{"formula": "Ru(C2H5)Cp(CO)2 adsorbed on Ru(10-15) precovered with 8.9 CO per nm²", "case": "surface cell area 1.69 nm²", "xc": "r2SCAN+rVV10//rev-vdW-DF2", "remark": "the same calculation in rev-vdW-DF2 missed its lab check on clean surfaces; it binds differently on the clean surface", "change in adsorption energy from the clean surface (positive if weaker) [eV]": 1.01}
{"formula": "bulk Fe2O3 crystal", "sg": "R-3c", "case": "etch reaction 1/2 Fe2O3(s) + 3 CH3OH(g) → Fe(OCH3)3(g) + 1.5 H2O(g)", "xc": "r2SCAN+rVV10", "overall reaction energy per atom removed [eV]": 2.13}
{"formula": "non-crystalline In-Zn oxide of metal composition In:Zn = 2:1", "case": "O atom (neighbours Zn at 1.98 Å (which has 4 O), In at 2.17 Å (5 O), In at 2.21 Å (6 O), In at 2.32 Å (6 O); 2.87 Å from the defect) at interstitial H (charge -1; as H on metal; nearest metals In at 1.8 Å, Zn at 2.2 Å, Zn at 2.5 Å, In at 2.7 Å and In at 3.0 Å)", "xc": "r2SCAN", "remark": "not checked against measurements; a learned potential made the glass; usually not the lowest form at this charge; includes a lasting rearrangement of the glass; without the cell's charged background, about 0.2 eV higher per unit of positive charge; with the core hole its sign may differ", "initial-state O 1s binding-energy shift (relative to its element's mean in the defect-free film) [eV]": 0.01, "initial-state O 1s binding-energy shift (relative to the same atom without the defect) [eV]": 0.45}
{"formula": "amorphous SiO2 with 4.1 OH per nm²", "case": "band of the bend of OH bonded to Si (mixed with the Si-O stretch of OH bonded to Si; motion of the slab's own bonds; the 2nd highest in wavenumber of 3 such; one mode per cell) at the reacting site before the step O-H* + O-Si(nPr)Cl2* → (O)2Si(nPr)Cl* + HCl (earlier: Si(nPr)Cl3 binds at O-H and loses Cl as HCl), 1.5 nm² cell", "xc": "rev-vdW-DF2", "remark": "not checked against measurements; one small patch, and a learned potential made the glass", "infrared intensity (per cell, field normal to the surface) [km/mol]": 0.0}
{"formula": "monoclinic HfO2", "sg": "#14", "case": "C–vacancy complex (C_O–V_O), 4-fold Hf-coordinated O site (mean distance 2.20 Å) and 3-fold Hf-coordinated O site (mean distance 2.08 Å), total magnetic moment 1 μB for q = -1 and 0 μB for q = -2, metastable configuration for q = -2", "xc": "HSE06", "remark": "such energies were too low in their lab check", "vertical photoionization energy (electron release from charge -2) [eV]": 1.74}
{"formula": "hydroxylated α-Al2O3(0001), with 15.3 bridging OH per nm²", "case": "O atom (in a molecule with no bond to the surface; bonded to H and O; accepting an H bond from O, donating an H bond to O) of intact adsorbed H2O2, coverage 0.73 per nm²", "xc": "r2SCAN on r2SCAN+rVV10 geometries", "Bader charge of O (ground state) [e]": -0.67}
{"formula": "Mo", "sg": "Im-3m", "case": "Cl-S pair (Cl on Mo's site and S on Mo's site), 108-site supercell, 2.84 Å apart, on lattice sites 2.73 Å apart, sharing no host neighbours", "xc": "r2SCAN", "change in the relaxation volume on pairing [Å³]": 2.6, "largest displacement of a host atom [Å]": 0.09, "Bader charge of Cl [e]": -0.75, "shortest Cl-Mo distance [Å]": 2.44, "displacement of Cl off the lattice site [Å]": 0.68, "Bader charge of S [e]": -1.03}
{"formula": "the first transition state in the aqueous cleavage of the Si-N bond of Si(NHSiH3)3-NH2 (a cluster model of silicon nitride) by HO2⁻ (keeping its O-O bond)", "case": "3 further explicit waters, etchant at 1 mol/L, associative path; at this point: Si-O forms", "xc": "B3LYP-D4/C-PCM", "magnitude of the imaginary frequency [cm-1]": 112}
{"formula": "gas-phase oxidative addition CuCp + SiH4 → CuH(SiH3)Cp", "xc": "PW6B95-D3(BJ)//ωB97X-D3(BJ)", "remark": "the same calculation in ωB97M-V missed its lab check on activation energies; part of the path wasn't followed, so the barrier may be higher", "transition-state enthalpy at 298 K (relative to the separated reactants, triplet path) [kJ/mol]": 179.4}
{"formula": "aqueous ligand exchange [Mn(H2O)6]³⁺ + C4H4O6²⁻ → [Mn(C4H4O6)(H2O)4]⁺ + 2 H2O", "case": "ligand, in any protonation state: L-tartrate", "xc": "ωB97M-V/C-PCM//B3LYP-D4 with no outer waters", "remark": "the same calculation in ωB97M-V/SMD missed its lab check", "log10 of the binding constant at 25 °C": 44.4}
{"formula": "Mo2C", "sg": "#60", "case": "vacancy-mediated migration of In, Mo-site substitution plus Mo vacancy, a < c < b cell convention, element-rich limits at the elemental phases or spontaneous vacancy onset, ignoring other compounds", "xc": "RPBE on r2SCAN geometries", "remark": "the same calculation in r2SCAN missed its lab check; diffusion in real samples may be far faster", "activation energy of diffusion with equilibrium vacancies (Mo-rich) [eV]": 4.87, "activation energy of diffusion with equilibrium vacancies (C-rich) [eV]": 4.60}
{"formula": "ZrSi2", "sg": "#63", "case": "substrate-free layer, 4.71 nm thick, parallel to the (010) plane, 31-atomic-layer slab, both surfaces Si-terminated, unrelaxed spacing of 2.14 Å to the subsurface Zr layer, T = 300 K, transport along [100]", "xc": "PBEsol on rescaled r2SCAN geometries", "remark": "not checked against measurements", "ballistic conductance per width [G₀/nm]": 19.4, "ballistic conductance per cross-sectional area [×10¹⁵ S/m²]": 0.321, "ratio to the bulk's ballistic conductance per area": 0.945, "ratio to the bulk's conductivity (at the same constant relaxation time)": 0.769}
{"formula": "hydrolysis of the Si–N bond in the silicon nitride cluster model Si(OH)3-NHSiH3 by water in aqueous solution", "case": "neat H₂O, associative path, 4 added explicit H₂O", "xc": "r2SCAN-D4/SMD//B3LYP-D4", "remark": "this method missed its lab check; ωB97M-V's Si-N barriers are far below those from measured etch rates", "Gibbs energy barrier at 25 °C (largest rise from the reactants or any minimum reached first) [kJ/mol]": 68.4, "log10 of the Eyring rate per bond in s⁻¹ (25 °C, in pure water)": 0.8}
{"formula": "amorphous 5:1:6 indium-gallium-zinc oxide", "case": "metal with a share of the trapped electrons at an O vacancy holding one H (charge -1; with two electrons trapped on metals)", "xc": "r2SCAN", "remark": "such values missed their lab check; a learned potential made the glass; most sites may ionize in a larger cell; most sites are probably less stable than at charge +1", "size of the quadrupole coupling C_Q of ⁷¹Ga (highest of 5 sites where that is Ga) [MHz]": 49.0, "scatter (1σ) of the size of the quadrupole coupling C_Q of ⁷¹Ga (over 5 sites where that is Ga) [MHz]": 13.9}
{"formula": "HCOOH on CO-precovered Rh(211) (9.4 CO/nm²)", "case": "surface cell area 1.07 nm²", "xc": "RPBE//rev-vdW-DF2", "remark": "the same calculation in rev-vdW-DF2 missed its lab check on clean surfaces", "adsorption energy (negative if bound) [eV]": 0.36, "change in adsorption energy from the clean surface (positive if weaker) [eV]": 0.74}
{"formula": "gaseous SnMe2(tBu)", "case": "name: (tert-butyl)dimethyltin", "xc": "G0W0@ωB97X-D3(BJ)//ωB97X-D3(BJ)", "remark": "not checked against measurements", "binding energy of occupied level 1 (counted from the highest, with levels of like energy grouped) [eV]": 7.3, "binding energy of occupied level 2 (counted from the highest, with levels of like energy grouped) [eV]": 8.8, "binding energy of occupied level 3 (counted from the highest, with levels of like energy grouped) [eV]": 9.2, "binding energy of occupied level 4 (counted from the highest, with levels of like energy grouped) [eV]": 9.8, "binding energy of occupied level 5 (counted from the highest, with levels of like energy grouped) [eV]": 10.1, "binding energy of occupied level 6 (counted from the highest, with levels of like energy grouped) [eV]": 11.8}